{"compound": "bare Ru(0001)", "system": "Zn atom (bonded to 2 C, and to 2 Ru of the surface) of intact adsorbed ZnMe2, coverage 0.99 per nm²", "method": "r2SCAN ΔSCF on r2SCAN+rVV10 geometries", "remark": "not checked against measurements; at best metastable, as a reacted form is lower", "core-level Zn 2p3/2 binding-energy shift (relative to Zn bonded to 2 C in gaseous ZnMe2, after adding the adsorbate-free surface's work function) [eV]": -2.24, "initial-state part of the Zn 2p3/2 shift (relative to Zn bonded to 2 C in gaseous ZnMe2, after adding the adsorbate-free surface's work function) [eV]": 1.18, "final-state (screening) part of the Zn 2p3/2 shift (relative to Zn bonded to 2 C in gaseous ZnMe2, after adding the adsorbate-free surface's work function) [eV]": -3.42}
{"compound": "bare amorphous InGaZnO4", "system": "surface Zn atom (bonded to 3 O, and to N of the adsorbate; 1.0 Å below the adsorbate-free surface's top heavy atom) beside the adsorbed product of the step Hf(NMe2)3* → Hf(NMe2)2* + NMe2* (earlier: Hf(NMe2)4 dissociates at its bond to NMe2), coverage 0.86 per nm²", "method": "r2SCAN ΔSCF on r2SCAN+rVV10 geometries", "remark": "its lab check passed, but had no case like this; one small patch, and a learned potential made the glass; the product may have lower forms", "core-level Zn 2p3/2 binding-energy shift (relative to the substrate's own line) [eV]": 0.34, "initial-state part of the Zn 2p3/2 shift (relative to the substrate's own line) [eV]": 0.38, "final-state (screening) part of the Zn 2p3/2 shift (relative to the substrate's own line) [eV]": -0.04}
{"compound": "hydroxylated wurtzite ZnO(0001), with 5.6 bridging OH per nm²", "system": "surface Zn atom (bonded to 3 O, and to O of the adsorbate; 1.2 Å below the adsorbate-free surface's top heavy atom; one of 2 alike) beside intact adsorbed H2O2, coverage 0.92 per nm²", "method": "HSE06 ΔSCF on r2SCAN+rVV10 geometries", "remark": "the slab has an unscreened polarization field; the slab's own field lowers the top's lines by roughly 0.2 eV against the substrate's; at best metastable, as a reacted form is lower; a bond of the surface opens", "core-level Zn 2p3/2 binding-energy shift (relative to the substrate's own line) [eV]": 0.19}
{"compound": "zinc-blende ZnS(110), with one H2S for each top Zn, a third of them split into SH and H", "system": "surface Zn atom (bonded to 3 S, and to O of the adsorbate; 2.2 Å below the adsorbate-free surface's top heavy atom) beside reacted O3 (split into HO2 (with H from the slab, on S) and HOS (with SH from the slab, on Zn)), coverage 0.82 per nm²", "method": "HSE06 ΔSCF on r2SCAN+rVV10 geometries", "remark": "its lab check passed, but had no case like this; the surface is metastable, as it has a lower form; other products may be lower", "core-level Zn 2p3/2 binding-energy shift (relative to the substrate's own line) [eV]": 0.38}
{"compound": "bare Si0.5Ge0.5(100), with buckled dimers (p(2×2))", "system": "Zn atom (bonded to 2 C, and to Ge of the surface) of intact adsorbed ZnEt2, coverage 0.82 per nm²", "method": "r2SCAN ΔSCF on r2SCAN+rVV10 geometries", "remark": "not checked against measurements; one random arrangement of the alloy; at best metastable, as a reacted form is lower", "core-level Zn 2p3/2 binding-energy shift (relative to Zn bonded to 2 C in gaseous ZnEt2) [eV]": -2.13, "initial-state part of the Zn 2p3/2 shift (relative to Zn bonded to 2 C in gaseous ZnEt2) [eV]": 0.06, "final-state (screening) part of the Zn 2p3/2 shift (relative to Zn bonded to 2 C in gaseous ZnEt2) [eV]": -2.19}
{"compound": "bare amorphous Al2O3", "system": "Zn atom (bonded to 2 C, and to O and Al of the surface) of intact adsorbed ZnEt2, coverage 0.90 per nm²", "method": "PBEsol ΔSCF on r2SCAN+rVV10 geometries", "remark": "not checked against measurements; one small patch, and a learned potential made the glass; at best metastable, as a reacted form is lower; a bond of the surface opens", "core-level Zn 2p3/2 binding-energy shift (relative to Zn bonded to 2 C in gaseous ZnEt2) [eV]": -0.99}